Relaxed structures from a DFT study of C on Si's site next to N on C's site in SiC (F-43m); 3C polytype

They can include metastable forms, forms that only their symmetry keeps from distorting, and reference structures, such as a clean host or a free molecule. Many lattices were held, and may come from another functional. Learned potentials proposed many of the starting structures, and made any amorphous part.

A supercell with the defect (45 C, 1 N and 44 Si atoms, charge +1), relaxed in r2SCAN:
90
Lattice="6.535 6.535 -4.3567 -6.535 4.3567 -6.535 -6.535 4.3567 6.535" pbc="T T T"
C -0.976 9.997 -9.913
Si 0.025 8.767 -8.74
Si -2.19 10.938 -8.701
C -1.09 7.65 -7.657
C -3.252 9.801 -7.643
C 1.091 9.796 -7.608
Si -4.416 6.505 -6.566
Si -2.188 8.7 -6.544
Si 2.184 8.703 -6.523
Si -4.348 10.891 -6.545
Si -0.004 10.883 -6.521
C -5.64 5.334 -5.559
N -5.305 14.025 -5.581
C -3.304 7.59 -5.46
C -5.442 9.807 -5.45
C -1.093 5.445 -5.448
C 1.084 7.623 -5.445
C -1.1 9.788 -5.446
C -3.256 11.968 -5.45
Si -4.416 4.327 -4.388
Si -2.193 6.528 -4.365
Si 2.164 6.534 -4.357
Si -4.358 8.708 -4.362
Si -0.007 8.71 -4.355
Si -6.527 10.9 -4.352
Si -2.176 10.883 -4.356
Si -4.352 13.07 -4.407
Si -6.58 6.55 -4.344
C -7.626 5.449 -3.254
C -3.304 5.432 -3.302
C 1.082 5.443 -3.27
C -5.447 7.609 -3.282
C -1.101 7.623 -3.269
C 3.253 7.629 -3.263
C -7.622 9.809 -3.266
C -3.266 9.8 -3.263
C 1.085 9.806 -3.265
C -5.437 12.012 -3.286
C -1.094 3.236 -3.24
Si -2.192 4.351 -2.187
Si 2.184 4.366 -2.191
Si -8.711 6.537 -2.169
Si -4.36 6.526 -2.182
Si -0.007 6.532 -2.185
Si -6.538 8.713 -2.181
Si -2.172 8.716 -2.165
Si 2.169 8.717 -2.178
Si -8.717 10.897 -2.184
Si -4.342 10.899 -2.171
Si 0.022 2.152 -2.124
C -3.257 3.255 -1.083
C 1.09 3.285 -1.096
C -5.445 5.44 -1.086
C -1.103 5.452 -1.095
C -7.622 7.626 -1.086
C -3.271 7.625 -1.089
C 1.091 7.612 -1.102
C -9.828 9.78 -1.091
C -5.446 9.806 -1.098
C -1.056 9.809 -1.055
C -3.235 11.975 -1.053
C -0.979 0.981 -0.893
Si -2.191 2.194 0.047
Si -4.354 4.359 0.011
Si -0.004 4.371 -0.006
Si -6.535 6.532 0.005
Si -2.173 6.553 0.004
Si -8.715 8.714 0
Si -4.364 8.71 -0.001
Si 0.057 8.716 0.003
Si -6.536 10.899 -0.012
Si -2.146 10.867 0.06
C -0.266 0.267 0.267
C -1.093 3.286 1.094
C -7.628 5.444 1.092
C -3.263 5.46 1.096
C -9.829 7.624 1.065
C -5.448 7.619 1.098
C -1.055 7.658 1.096
C -3.28 9.803 1.091
Si -6.533 4.364 2.184
Si -2.179 4.373 2.183
Si -8.72 6.528 2.181
Si -4.345 6.547 2.19
Si -6.538 8.702 2.187
Si -2.145 8.773 2.154
C -3.254 3.264 3.255
C -5.44 5.428 3.299
C -3.234 7.661 3.262
Si -4.354 4.308 4.358

A supercell with the defect (45 C, 1 N and 44 Si atoms, charge +1), relaxed in HSE06:
90
Lattice="6.535 6.535 -4.3567 -6.535 4.3567 -6.535 -6.535 4.3567 6.535" pbc="T T T"
C -0.973 10.002 -9.916
Si 0.024 8.769 -8.741
Si -2.19 10.939 -8.701
C -1.09 7.65 -7.658
C -3.251 9.8 -7.644
C 1.091 9.796 -7.608
Si -4.418 6.504 -6.565
Si -2.189 8.699 -6.544
Si 2.184 8.703 -6.523
Si -4.348 10.891 -6.545
Si -0.004 10.883 -6.521
C -5.645 5.331 -5.562
N -5.303 14.024 -5.582
C -3.306 7.589 -5.461
C -5.442 9.807 -5.45
C -3.255 11.967 -5.45
C -1.093 5.445 -5.448
C 1.084 7.623 -5.445
C -1.101 9.787 -5.446
Si -4.418 4.327 -4.389
Si -2.193 6.528 -4.365
Si 2.163 6.534 -4.357
Si -4.358 8.708 -4.362
Si -0.007 8.71 -4.355
Si -6.526 10.9 -4.352
Si -2.176 10.883 -4.355
Si -4.352 13.07 -4.409
Si -6.581 6.55 -4.344
C -7.626 5.449 -3.253
C -3.306 5.432 -3.303
C 1.082 5.443 -3.27
C -5.447 7.609 -3.283
C -1.101 7.622 -3.269
C 3.252 7.629 -3.263
C -7.621 9.809 -3.266
C -3.265 9.8 -3.263
C 1.084 9.806 -3.265
C -5.437 12.013 -3.286
C -1.094 3.235 -3.239
Si -2.193 4.351 -2.187
Si 2.184 4.366 -2.191
Si -8.711 6.538 -2.169
Si -4.36 6.526 -2.182
Si -0.007 6.532 -2.186
Si -6.538 8.713 -2.181
Si -2.172 8.716 -2.164
Si 2.169 8.717 -2.178
Si -8.717 10.896 -2.183
Si -4.342 10.899 -2.171
Si 0.022 2.151 -2.122
C -3.256 3.255 -1.083
C 1.089 3.285 -1.096
C -5.445 5.439 -1.086
C -1.103 5.452 -1.095
C -7.622 7.626 -1.086
C -3.271 7.625 -1.089
C 1.091 7.611 -1.102
C -9.829 9.78 -1.09
C -5.446 9.806 -1.098
C -1.056 9.809 -1.055
C -3.234 11.975 -1.052
C -0.976 0.978 -0.888
Si -2.191 2.194 0.048
Si -4.353 4.359 0.011
Si -0.004 4.372 -0.006
Si -6.535 6.532 0.006
Si -2.172 6.554 0.004
Si -8.715 8.714 0
Si -4.364 8.71 -0.001
Si 0.059 8.716 0.003
Si -6.536 10.9 -0.012
Si -2.145 10.867 0.061
C -0.27 0.271 0.272
C -1.093 3.287 1.094
C -7.628 5.444 1.092
C -3.263 5.46 1.096
C -9.829 7.624 1.064
C -5.448 7.619 1.098
C -1.055 7.659 1.096
C -3.28 9.803 1.091
Si -6.533 4.364 2.184
Si -2.179 4.373 2.183
Si -8.72 6.528 2.181
Si -4.345 6.547 2.19
Si -6.539 8.701 2.187
Si -2.144 8.774 2.154
C -3.253 3.264 3.255
C -5.44 5.428 3.3
C -3.233 7.661 3.262
Si -4.354 4.306 4.358

A supercell with the defect (45 C, 1 N and 44 Si atoms, charge +1), relaxed in PBEsol:
90
Lattice="6.535 6.535 -4.3567 -6.535 4.3567 -6.535 -6.535 4.3567 6.535" pbc="T T T"
C -0.969 10 -9.92
Si 0.02 8.77 -8.742
Si -2.187 10.934 -8.704
C -1.09 7.651 -7.658
C -3.252 9.8 -7.644
C 1.091 9.796 -7.607
Si -4.42 6.502 -6.562
Si -2.19 8.698 -6.543
Si 2.184 8.703 -6.523
Si -4.348 10.892 -6.545
Si -0.004 10.882 -6.521
C -5.644 5.327 -5.566
N -5.314 14.036 -5.571
C -3.306 7.588 -5.461
C -5.442 9.807 -5.45
C -1.093 5.445 -5.447
C 1.083 7.623 -5.446
C -1.102 9.787 -5.446
C -3.257 11.969 -5.45
Si -4.419 4.331 -4.39
Si -2.193 6.529 -4.364
Si 2.163 6.533 -4.357
Si -4.357 8.709 -4.362
Si -0.007 8.71 -4.355
Si -6.526 10.9 -4.351
Si -2.176 10.884 -4.355
Si -4.353 13.071 -4.404
Si -0.004 4.344 -4.347
Si -6.577 6.547 -4.347
C -7.624 5.447 -3.254
C -3.306 5.432 -3.304
C 1.081 5.443 -3.27
C -5.445 7.608 -3.283
C -1.102 7.623 -3.268
C 3.253 7.627 -3.265
C -7.621 9.808 -3.266
C -3.266 9.801 -3.262
C 1.085 9.806 -3.265
C -5.437 12.012 -3.283
C -1.095 3.235 -3.239
Si -2.194 4.352 -2.188
Si 2.183 4.366 -2.191
Si -8.71 6.537 -2.169
Si -4.359 6.526 -2.182
Si -0.008 6.533 -2.185
Si -6.537 8.711 -2.182
Si -2.172 8.718 -2.164
Si 2.169 8.717 -2.178
Si -8.718 10.896 -2.183
Si -4.342 10.9 -2.17
Si 0.018 2.15 -2.121
C -3.256 3.254 -1.084
C 1.089 3.285 -1.096
C -5.444 5.439 -1.085
C -1.105 5.452 -1.095
C -7.621 7.626 -1.086
C -3.271 7.626 -1.089
C 1.09 7.612 -1.101
C -9.828 9.781 -1.09
C -5.446 9.806 -1.098
C -1.057 9.81 -1.056
C -3.234 11.975 -1.051
C -0.973 0.974 -0.889
Si -2.188 2.191 0.044
Si -4.352 4.358 0.011
Si -0.004 4.372 -0.007
Si -6.534 6.531 0.006
Si -2.172 6.554 0.005
Si -8.714 8.714 0
Si -4.364 8.71 0
Si 0.054 8.717 0.004
Si -6.537 10.9 -0.013
Si -2.144 10.871 0.063
C -0.261 0.261 0.262
C -1.091 3.285 1.092
C -7.628 5.445 1.091
C -3.263 5.46 1.096
C -9.829 7.625 1.065
C -5.448 7.619 1.099
C -1.056 7.659 1.097
C -3.281 9.803 1.091
Si -6.532 4.365 2.183
Si -2.178 4.372 2.182
Si -8.721 6.53 2.18
Si -4.345 6.548 2.191
Si -2.143 8.775 2.158
C -3.253 3.263 3.255
C -5.44 5.43 3.299
C -3.232 7.662 3.262
Si -4.354 4.31 4.358

A supercell with the defect (45 C, 1 N and 44 Si atoms, charge +1), relaxed in RPBE:
90
Lattice="6.535 6.535 -4.3567 -6.535 4.3567 -6.535 -6.535 4.3567 6.535" pbc="T T T"
C -0.972 9.995 -9.917
Si 0.02 8.768 -8.741
Si -2.187 10.933 -8.703
C -1.09 7.65 -7.658
C -3.252 9.8 -7.644
C 1.091 9.796 -7.607
Si -4.418 6.503 -6.562
Si -2.19 8.698 -6.543
Si 2.184 8.703 -6.524
Si -4.348 10.892 -6.545
Si -0.004 10.882 -6.521
C -5.639 5.33 -5.563
N -5.318 14.039 -5.568
C -3.306 7.589 -5.46
C -5.442 9.807 -5.45
C -1.093 5.445 -5.447
C 1.083 7.623 -5.446
C -1.102 9.787 -5.446
C -3.256 11.969 -5.45
Si -4.418 4.331 -4.389
Si -2.193 6.529 -4.364
Si 2.163 6.533 -4.357
Si -4.357 8.709 -4.362
Si -0.007 8.71 -4.355
Si -6.526 10.9 -4.352
Si -2.176 10.884 -4.355
Si -4.353 13.071 -4.403
Si -6.576 6.547 -4.347
C -7.624 5.447 -3.254
C -3.305 5.432 -3.303
C 1.081 5.443 -3.27
C -5.445 7.609 -3.283
C -1.102 7.623 -3.268
C 3.253 7.628 -3.265
C -7.621 9.808 -3.266
C -3.266 9.801 -3.262
C 1.085 9.806 -3.265
C -5.437 12.012 -3.283
C -1.094 3.235 -3.239
Si -2.193 4.352 -2.188
Si 2.183 4.365 -2.191
Si -8.71 6.537 -2.17
Si -4.359 6.526 -2.182
Si -0.008 6.533 -2.185
Si -6.537 8.712 -2.182
Si -2.172 8.718 -2.164
Si 2.17 8.717 -2.178
Si -8.718 10.896 -2.183
Si -4.342 10.9 -2.17
Si 0.018 2.151 -2.123
C -3.256 3.255 -1.084
C 1.089 3.285 -1.096
C -5.444 5.439 -1.085
C -1.104 5.452 -1.095
C -7.621 7.626 -1.086
C -3.271 7.625 -1.089
C 1.09 7.612 -1.101
C -9.827 9.781 -1.09
C -5.446 9.806 -1.098
C -1.058 9.81 -1.056
C -3.234 11.975 -1.052
C -0.975 0.977 -0.894
Si -2.188 2.191 0.043
Si -4.352 4.358 0.011
Si -0.004 4.372 -0.007
Si -6.534 6.531 0.005
Si -2.172 6.554 0.005
Si -8.714 8.714 0
Si -4.364 8.71 -0.001
Si 0.053 8.716 0.003
Si -6.537 10.9 -0.013
Si -2.145 10.871 0.061
C -0.26 0.26 0.261
C -1.091 3.285 1.092
C -7.628 5.445 1.092
C -3.263 5.46 1.096
C -9.828 7.625 1.066
C -5.448 7.619 1.099
C -1.056 7.658 1.097
C -3.281 9.803 1.091
Si -6.532 4.365 2.183
Si -2.178 4.372 2.182
Si -8.721 6.53 2.18
Si -4.345 6.547 2.191
Si -6.54 8.701 2.188
Si -2.144 8.774 2.158
C -3.254 3.263 3.255
C -5.44 5.43 3.298
C -3.233 7.661 3.262
Si -4.353 4.311 4.357
